First-principles data

Crystal	Symmetry	Case	Functional	Calculated band-gap energy [eV]	experimental value
Fe3Pt2Ni(110)	P4/mmm	5.6 Å slab	HSE06 hybrid DFT	0.00	-
Mn4CoAl5(110)	P4/mmm	3.9 Å slab	HSE06 hybrid DFT	0.00	-
TaIr3(0001)	R-3m	11.1 Å slab	HSE12s	0.00	-
Pb3SeTe2	Immm	-	HSE06 hybrid DFT	0.96	-
HfTa3WC5	I4mm	-	DFT (PBEsol)	0.00	-
ZrCoGe(100)	P4/nmm	5.7 Å slab	WC	0.00	-
Y3Fe4Ga4(001)	I-43m	3.6 Å slab	HSE12	0.00	-
Ti3MoIr2(010)	Cmmm	13.1 Å slab	DFT-LDA	0.00	-
Zr2PdH2	-	(100) slab, approximately 8 Å thick, with O on the outermost H sites	r2SCAN meta-GGA	0.00	-
Cu2InSn(100)	Pmmn	4.1 Å slab	r2SCAN meta-GGA	0.00	-
Na4SnSe4(001)	P-42_1c	10.9 Å slab	r2SCAN meta-GGA	2.15	bulk Na4SnSe4 (tetragonal): band gap 2.17 eV (single crystal)
CuBiSF2	Cmcm	-	r2SCAN meta-GGA	1.91	-
NbNi2(001)	I4/mmm	3.9 Å slab	DFT-LDA	0.00	-
MnGeCl4	C2/m	sheet, 1 layer	HSE06 hybrid DFT	4.08	-
MoNiB2(010)	P2_1/m	9.1 Å slab	rVV10	0.00	-
Pd2TeSeO6	Cm	-	DD-RSH-CAM	3.66	-